We ran G0W0 with the Wannier-Mott model (from r2SCAN) on Ag3AsSe4 (space group Pmn21) (remark: with the binding by the Wannier-Mott model) and found that its calculated optical band gap (G0W0-BSE) is 0.83 eV and its lowest direct excitonic transition energy from G₀W₀ and the Bethe–Salpeter equation is 0.90 eV.

When ordered Ba0.2Sr0.8O (space group R-3m) is calculated with G0W0 with the Bethe-Salpeter equation (from r2SCAN), the calculated optical band gap (G0W0-BSE) is 4.32 eV, the lowest direct excitonic transition energy from G₀W₀ and the Bethe–Salpeter equation is 4.38 eV and the calculated binding energy of the exciton associated with the optical gap is 0.60 eV.

We ran G0W0 with the Wannier-Mott model (from r2SCAN) on BeZnTe2 (space group P-4m2) (remark: estimated for the indirect exciton, with the direct one at 3.21 eV, and with the binding by the Wannier-Mott model) and found that its calculated optical band gap (G0W0-BSE) is 2.94 eV.

When ZnMg2Te3 (space group Cmc21) is calculated with G0W0 with the Wannier-Mott model (from r2SCAN) (remark: with the binding by the Wannier-Mott model), the calculated optical band gap (G0W0-BSE) is 3.58 eV and the lowest direct excitonic transition energy from G₀W₀ and the Bethe–Salpeter equation is 3.58 eV.

When C13H7NF4 (space group P-1) is calculated with G0W0 with the Bethe-Salpeter equation (from r2SCAN), the calculated optical band gap (G0W0-BSE) is 3.35 eV, the lowest direct excitonic transition energy from G₀W₀ and the Bethe–Salpeter equation is 3.35 eV, the calculated binding energy of the exciton associated with the optical gap is 1.36 eV and the S1 exciton binding energy on the G₀W₀ band structure is 1.36 eV.

We ran G0W0 with the Bethe-Salpeter equation (from r2SCAN) on YCs3F6 (space group I4/mmm) and found that its calculated optical band gap (G0W0-BSE) is 8.21 eV, its lowest direct excitonic transition energy from G₀W₀ and the Bethe–Salpeter equation is 8.25 eV and its calculated binding energy of the exciton associated with the optical gap is 1.16 eV.

When SnZnSrSe4 (space group Ama2) is calculated with G0W0 with the Wannier-Mott model (from r2SCAN) (remark: with the binding by the Wannier-Mott model), the calculated optical band gap (G0W0-BSE) is 3.00 eV and the lowest direct excitonic transition energy from G₀W₀ and the Bethe–Salpeter equation is 3.05 eV. Measurements on SnZnSrSe4 (orthorhombic) find a band gap of 2.14 eV.

When Y2Te5O13 (space group P-1) is calculated with G0W0 with the Bethe-Salpeter equation (from r2SCAN), the calculated optical band gap (G0W0-BSE) is 4.31 eV, the lowest direct excitonic transition energy from G₀W₀ and the Bethe–Salpeter equation is 4.37 eV and the calculated binding energy of the exciton associated with the optical gap is 0.62 eV.